compound & system & functional & remark & ²H QCC (C_Q) [MHz] & η (EFG) \\
\hline
amorphous InGaZnO4 & H atom (neighbours In at 1.86 Å (which has 4 O), In at 2.19 Å (5 O); nearest O at 2.47 and 2.50 Å) at interstitial H (charge -1; as H on metal; nearest metals In at 1.9 Å, In at 2.2 Å, Ga at 2.6 Å, Ga at 2.6 Å and Zn at 2.8 Å) & r2SCAN meta-GGA & such values missed their lab check, which had only other elements; a learned potential made the glass; usually not the lowest form at this charge & 0.032 & 0.35 \\
amorphous Ga2O3 & H atom (of a hydroxyl; nearest O at 0.975 and 1.74 Å; its O has Ga at 1.87 Å (which has 4 O), Ga at 1.89 Å (4 O)) at an O vacancy holding two H (charge +2; as one H on metal and a hydroxyl; the missing O was bonded to 3 Ga; nearest metals Ga at 1.8 Å, Ga at 1.9 Å, Ga at 2.4 Å, Ga at 3.1 Å and Ga at 3.5 Å) & HSE06 on r2SCAN geometries & such values missed their lab check, which had only other elements; a learned potential made the glass & 0.249 & 0.09 \\
amorphous In-Ga-Zn-O (In:Ga:Zn = 5:1:3) & H atom (neighbours In at 1.85 Å (which has 5 O), Zn at 1.90 Å (4 O); nearest O at 2.62 and 2.69 Å) at an O vacancy holding one H (charge -1; as H on metal; the missing O was bonded to 3 In and 1 Zn; nearest metals In at 1.7 Å, Zn at 2.1 Å, In at 2.5 Å, In at 2.6 Å and In at 3.4 Å) & LAK on r2SCAN geometries & such values missed their lab check, which had only other elements; a learned potential made the glass; it may ionize in a larger cell; metals trap two of the electrons, and in HSE06 such forms are almost never as stable as charge +1 & 0.036 & 0.65 \\
amorphous In-Ga-Zn-O (In:Ga:Zn = 3:2:1) & H atom (of a hydroxyl; nearest O at 0.972 and 2.04 Å; its O has Ga at 1.88 Å (which has 5 O), In at 2.42 Å (5 O)) at interstitial H (charge -1; as a hydroxyl; nearest metals Ga at 2.4 Å, In at 2.8 Å, In at 2.9 Å, In at 3.1 Å and Ga at 3.1 Å) & r2SCAN meta-GGA & such values missed their lab check, which had only other elements; a learned potential made the glass; metals trap two of the electrons, and in HSE06 such forms are almost never as stable as charge +1; includes a lasting rearrangement of the glass & 0.277 & 0.04 \\
amorphous In-Ga oxide (In:Ga = 1:1) & H atom (neighbours In at 1.87 Å (which has 4 O), In at 1.96 Å (4 O); nearest O at 2.57 and 2.68 Å) at an O vacancy holding one H (charge +1; as H on metal; the missing O was bonded to 3 In; nearest metals In at 2.0 Å, In at 2.1 Å, In at 2.5 Å, Ga at 3.2 Å and In at 3.5 Å) & r2SCAN meta-GGA & such values missed their lab check, which had only other elements; a learned potential made the glass & 0.055 & 0.23 \\
amorphous In-Ga-Zn oxide (In:Ga:Zn = 2:1:1) & H atom (neighbours Ga at 1.71 Å (which has 3 O), Zn at 1.85 Å (4 O), In at 2.23 Å (5 O); nearest O at 2.51 and 2.59 Å) at an O vacancy holding two H (charge +2; as one H on metal and a hydroxyl; the missing O was bonded to 1 In, 1 Ga and 1 Zn; nearest metals Ga at 1.8 Å, Zn at 2.1 Å, In at 2.1 Å, Ga at 3.0 Å and Zn at 3.6 Å) & HSE06 on r2SCAN geometries & such values missed their lab check, which had only other elements; a learned potential made the glass; includes a lasting rearrangement of the glass; the sign means little, as η is near 1 & 0.040 & 0.98 \\
amorphous In-Ga-Zn-O (In:Ga:Zn = 1:3:6) & H atom (neighbours Zn at 1.64 Å (which has 3 O), Zn at 1.69 Å (3 O); nearest O at 2.43 and 2.52 Å) at interstitial H (charge -1; as H on metal; nearest metals Zn at 1.6 Å, Zn at 1.7 Å, Ga at 2.3 Å, Zn at 2.9 Å and Zn at 3.0 Å) & r2SCAN meta-GGA & such values missed their lab check, which had only other elements; a learned potential made the glass; usually not the lowest form at this charge & 0.052 & 0.86 \\
amorphous In-Ga-Zn oxide (In:Ga:Zn = 10:1:1) & H atom (of a hydroxyl; nearest O at 0.984 and 1.75 Å; its O has In at 2.07 Å (which has 6 O), In at 2.26 Å (6 O)) at interstitial H (charge +1; as a hydroxyl; nearest metals Ga at 2.4 Å, In at 2.6 Å, In at 2.9 Å, In at 3.1 Å and In at 3.3 Å) & LAK on r2SCAN geometries & such values missed their lab check, which had only other elements; a learned potential made the glass; includes a lasting rearrangement of the glass & 0.232 & 0.10 \\